Calculated properties

Q: What does MACE-MPA-0 (machine-learned potential) give for rhombohedral AlC$_{3}$RuTi$_{5}$ (R3m) (ε = +3% along [0001], all other strain components zero)?
A: The energy relative to the unstrained cell is 10.29 meV/atom and the uniaxial stress, positive in tension is 8.521 GPa.

Task: estimate the DFT (PBEsol) result for monoclinic GeN$_{4}$SiSn (Pm) ((100) biaxial strain, ε = -1.2%).
Answer: energy relative to the unstrained cell 3.147 meV/atom and mean in-plane stress, positive in tension -3.159 GPa

Task: estimate the PET-MAD-S 1.6 (machine-learned potential) result for hexagonal As$_{2}$CCa$_{2}$Sc$_{2}$ (P$\bar{6}$m2) (+3.6% uniaxial deformation along [0001]).
Answer: energy relative to the unstrained cell 9.963 meV/atom and uniaxial stress, positive in tension 3.582 GPa

Q: What does PBE+D3 give for wurtzite SZn (P6$_{3}$mc) ((0001) biaxial strain, ε = -1.2%)?
A: The energy relative to the unstrained cell is 3.410 meV/atom and the mean in-plane stress, positive in tension is -1.975 GPa.

Q: What does MACE-MPA-0 (machine-learned potential) give for orthorhombic CoCuSi$_{2}$ (Pmn2$_{1}$) (-2.25% equibiaxial strain in (100), other strain components zero)?
A: The energy relative to the unstrained cell is 12.99 meV/atom and the mean in-plane stress, positive in tension is -7.849 GPa.

Task: estimate the Stillinger-Weber (force field) result for rhombohedral S$_{3}$Te$_{2}$Zn$_{5}$ (R3m) (-3% uniaxial deformation along [11$\bar{2}$0]).
Answer: energy relative to the unstrained cell 8.917 meV/atom and uniaxial stress, positive in tension -4.088 GPa

Q: What does PET-OMat-S (machine-learned potential) give for SnSiGe2 (C2/m) (+1% biaxial strain in the (001) plane)?
A: The energy relative to the unstrained cell is 1.724 meV/atom and the mean in-plane stress, positive in tension is 1.062 GPa.

Q: What does MACE-MPA-0 (machine-learned potential) give for zinc blende CdSe (F$\bar{4}$3m) ((001) biaxial strain, ε = +1%)?
A: The energy relative to the unstrained cell is 0.606 meV/atom and the mean in-plane stress, positive in tension is 0.321 GPa.

Q: What does DFT (PBE) give for β′-AuZn ((001) biaxial strain, ε = +2%) (remark: doubtful)?
A: The energy relative to the unstrained cell is -1.154 meV/atom.

Q: What does MEAM (force field) give for Cu3Au-type Pt$_{3}$Ti (+1% equibiaxial strain in (110), other strain components zero)?
A: The energy relative to the unstrained cell is 5.208 meV/atom and the mean in-plane stress, positive in tension is 5.288 GPa.

Task: estimate the PET-OMat-S+D3(BJ) (machine-learned potential) result for trigonal GeS$_{5}$Se$_{5}$Sn$_{4}$ (P3m1) (ε = -3% along [11$\bar{2}$0], all other strain components zero).
Answer: energy relative to the unstrained cell 7.883 meV/atom and uniaxial stress, positive in tension -3.717 GPa

Task: estimate the rev-vdW-DF2 result for hexagonal MoTaTe$_{4}$ (P$\bar{6}$m2) ((0001) biaxial strain, ε = -2.4%) (remark: doubtful).
Answer: energy relative to the unstrained cell 14.34 meV/atom

Task: estimate the EAM (force field) result for orthorhombic Fe$_{9}$Pd$_{2}$Pt (Cmmm) (+3.6% [100]/[010] shear strain).
Answer: energy relative to the unstrained cell 0.910 meV/atom and shear stress 0.644 GPa

Task: estimate the PET-OMat-S (machine-learned potential) result for cubic AlLaO$_{3}$ (Pm$\bar{3}$m) (ε = +3% along [001], all other strain components zero).
Answer: energy relative to the unstrained cell 9.239 meV/atom and uniaxial stress, positive in tension 8.563 GPa

Task: estimate the rigid-ion Morse (force field) result for monoclinic GeO$_{8}$TiZr$_{2}$ (Cm) ((010) biaxial strain, ε = -3.6%) (remark: doubtful: it relaxed to a cell whose proportions differ from the given one's by over 8%).
Answer: energy relative to the unstrained cell 52.96 meV/atom and mean in-plane stress, positive in tension -19.91 GPa

Q: What does Tersoff (force field) give for 2H-GeSi ((11$\bar{2}$0) biaxial strain, ε = -2.4%)?
A: The energy relative to the unstrained cell is 14.98 meV/atom and the mean in-plane stress, positive in tension is -4.850 GPa.

Task: estimate the PET-OMAD-S (machine-learned potential) result for orthorhombic CoSiW (Amm2) (-1.6% uniaxial deformation along [010]).
Answer: energy relative to the unstrained cell 3.523 meV/atom and uniaxial stress, positive in tension -5.956 GPa

Q: What does SevenNet-0 (machine-learned potential) give for monoclinic HfMo$_{2}$N$_{6}$W$_{3}$ (C2/m) ((001) biaxial strain, ε = -1.2%)?
A: The energy relative to the unstrained cell is 7.640 meV/atom and the mean in-plane stress, positive in tension is -10.19 GPa.

Q: What does PET-MAD-S 1.6 (machine-learned potential) give for MgHgS2 (P-4m2) (-1.2% biaxial strain in the (001) plane)?
A: The energy relative to the unstrained cell is 0.961 meV/atom and the mean in-plane stress, positive in tension is -0.530 GPa.

Task: estimate the DFT (PBE) result for cubic C$_{6}$CdCs$_{2}$FeN$_{6}$ (Fm$\bar{3}$m) ((001) biaxial strain, ε = -2.4%).
Answer: energy relative to the unstrained cell 8.133 meV/atom and mean in-plane stress, positive in tension -2.885 GPa

Task: estimate the PET-OMat-S (machine-learned potential) result for orthorhombic CaSi$_{2}$Zr (Amm2) ((001) biaxial strain, ε = +1%).
Answer: energy relative to the unstrained cell 2.505 meV/atom and mean in-plane stress, positive in tension 1.960 GPa

Q: What does DFT-LDA give for trigonal Se (P3$_{1}$21) (+1% uniaxial deformation along [0001])?
A: The energy relative to the unstrained cell is 0.537 meV/atom and the uniaxial stress, positive in tension is 0.739 GPa.

Q: What does PET-MAD-S 1.6 (machine-learned potential) give for 10H-CSi (P3m1) (ε = +3.6% along [1$\bar{1}$00], all other strain components zero)?
A: The energy relative to the unstrained cell is 18.58 meV/atom and the uniaxial stress, positive in tension is 15.56 GPa.

Q: What does DFT (PBEsol) give for monoclinic Ag$_{3}$In$_{8}$Ni (C2) (-0.5% uniaxial deformation along [001])?
A: The energy relative to the unstrained cell is 0.112 meV/atom and the uniaxial stress, positive in tension is -0.207 GPa.

Q: What does DFT (r2SCAN) give for tetragonal BaO$_{6}$SrZr$_{2}$ (P4/mmm) (+3.6% [100]/[001] shear strain)?
A: The energy relative to the unstrained cell is 4.961 meV/atom and the shear stress is 3.027 GPa.

Task: estimate the DFT-LDA result for CaAg2GeO4 (I-42m) (+0.8% uniaxial strain along [100]).
Answer: energy relative to the unstrained cell 0.096 meV/atom and uniaxial stress, positive in tension 0.280 GPa

Q: What does DFT (PBE) give for orthorhombic Br$_{3}$CsCu$_{2}$ (Cmcm) ((001) biaxial strain, ε = -1.2%)?
A: The energy relative to the unstrained cell is 0.378 meV/atom and the mean in-plane stress, positive in tension is -0.152 GPa.

Q: What does rigid-ion Morse (force field) give for monoclinic O$_{6}$Si$_{2}$Ti (C2) ((100) biaxial strain, ε = +0.5%)?
A: The energy relative to the unstrained cell is 0.120 meV/atom and the mean in-plane stress, positive in tension is 0.274 GPa.

Q: What does vdW-DF-cx give for orthorhombic Ge$_{2}$Ni (Cmce) ((001) biaxial strain, ε = +2%) (remark: doubtful)?
A: The energy relative to the unstrained cell is 7.786 meV/atom.

Task: estimate the EAM (force field) result for monoclinic Co$_{3}$Ni$_{3}$Pd$_{4}$ (Cm) (-0.8% uniaxial deformation along [100]).
Answer: energy relative to the unstrained cell 0.213 meV/atom and uniaxial stress, positive in tension -0.660 GPa

Q: What does PET-OMat-S (machine-learned potential) give for tetragonal CoMnO$_{6}$Sr$_{2}$ (P4/mmm) ((110) biaxial strain, ε = -0.5%)?
A: The energy relative to the unstrained cell is 0.430 meV/atom and the mean in-plane stress, positive in tension is -1.233 GPa.

Task: estimate the DFT-LDA result for hexagonal AlAsBN (P$\bar{6}$m2) ((0001) biaxial strain, ε = +1%).
Answer: energy relative to the unstrained cell 5.064 meV/atom and mean in-plane stress, positive in tension 5.333 GPa